[PET-OMat-S+D3(BJ) (machine-learned potential)] In₂AlSbAs₂ in P3m1 (remark: without LO-TO splitting): highest Γ-point phonon frequency = 343 1/cm
[GGA-PBE] Co2GaSn in P4/mmm: lattice parameter a = 3.034 Å, lattice parameter c = 6.040 Å, mass density = 9.150 g/cc, avg. NN distance rNN = 2.593 Å, shortest Sn nearest-neighbour distance = 2.689 Å, first-shell Sn bond distance (max.) = 3.034 Å
[PBE+D3(BJ)] 2H-SnS₂ in P3̄m1, -3% uniaxial strain along [11-20]: lattice parameter a = 3.662 Å, lattice parameter c = 5.856 Å, mass density = 4.549 g/cc, avg. NN distance rNN = 2.561 Å, shortest Sn nearest-neighbour distance = 2.561 Å, first-shell Sn bond distance (max.) = 2.599 Å [expt.: SnS2 (P-3m1): a = 3.649, c = 5.902 Å (single crystal, grown by chlorine vapor transport, 730-680 C, X-ray diffraction); unstrained SnS2 (berndtite (beta), P-3m1): density 4.46 g/cm³]
[GGA-PBEsol] MnFe2Ni3 in C2/m, -1% uniaxial strain along [100]: first-shell Ni bond distance (max.) = 2.490 Å, average lateral strain = 0.352 %
[GW (G0W0@PBE)] ordered Ge₀.₂₅Si₀.₇₅ in R3m, +3% biaxial strain in the (0001) plane, other dimensions held: calculated smallest direct gap = 1.018 eV
[GGA-PBEsol] ZrVSiGe in Pmm2, at 5 GPa: density of states N(E) averaged over approximately EF ± 0.2 eV = 0.534 states/eV per atom
[GGA-PBE] WN in P6₃/mmc, +1.5% uniaxial strain along [1-100]: calculated band-gap energy = 0.00 eV
[GGA-PBE] KSrNb₂O₆ in P4/mmm: volume per atom = 13.2 Å3/atom
[GGA-PBE] Pb₂SbNbO₆ in Amm2, +0.8% biaxial strain in the (001) plane: average electron effective mass = 0.56 m₀
[GGA-PBE] Cs₄PbCl₆ in R3̄c, -2.4% biaxial strain in the (11-20) plane: volume per atom = 39.0 Å3/atom
[GGA-PBEsol] B₄N₃P in Cm: average electron effective mass = 0.43 m₀
[revPBE] Sr2TiHfO6 in P4/mmm: volume per atom = 13.5 Å3/atom
[PBE+U] La₃Mn₅HfO₁₄ in P321: lattice parameter a = 8.327 Å, lattice parameter c = 5.409 Å
[LAK] ordered PbGe₂.₅Si₂.₅ in P3m1, -0.8% biaxial strain in the (0001) plane: density of states N(E) averaged over approximately EF ± 0.4 eV = 0.070 states/eV per atom
[r²SCAN] ordered W₀.₅Mo₀.₅O₃ in Amm2, +1.5% uniaxial strain along [010]: strain-induced change in total energy = 0.939 meV atom⁻¹, uniaxial stress σ (positive in tension) = 1.653 GPa
[GGA-PBE] ordered Sc₀.₂₅Al₀.₇₅N in Pm3̄m: lattice parameter a = 4.216 Å, mass density = 4.032 g/cc, avg. NN distance rNN = 2.108 Å, shortest Sc nearest-neighbour distance = 2.108 Å, first-shell Sc bond distance (max.) = 2.108 Å
[LDA] MoReSe₄ in P6̄m2 (remark: doubtful: it includes the strain energy of another functional's geometry): heat of formation = -0.41 eV per atom
[r²SCAN] ordered Ba₀.₅Sr₀.₅TiO₃ in Fm3̄m, -0.75% biaxial strain in the (001) plane: volume per atom = 12.3 Å3/atom
[PET-OMat-S (machine-learned potential)] SnWO5 in Pm, +1% biaxial strain in the (001) plane: strain-induced change in total energy = 2.547 meV atom⁻¹, mean biaxial stress (tension positive) = 2.849 GPa
[LDA] GeInSbTe₄, two-dimensional structure (remark: doubtful): work function = 5.23 eV
[GGA-PBEsol] ordered Ga₀.₅Al₀.₅Sb₀.₂₅As₀.₇₅ in P4̄m2: average electron effective mass = 0.06 m₀
[GGA-PBEsol] half-Heusler TaFeSb in F-43m, +1% biaxial strain in the (001) plane (remark: doubtful): average electron effective mass = 0.33 m₀
[GGA-PBE] RbTlBi₂O₄ in C2, -2% uniaxial strain along [100]: calculated band-gap energy = 2.14 eV
[PET-MAD-S 1.6 (machine-learned potential)] CuPt-ordered GaP₀.₅As₀.₅ in R3m, +0.75% biaxial strain in the (0001) plane: strain-induced change in total energy = 1.194 meV atom⁻¹, mean biaxial stress (tension positive) = 1.183 GPa